DFT results

Formula & Symmetry & Method & Volume [A^3/atom] \\
\hline
KSnP & No. 186 & DFT (PBEsol) & 29 \\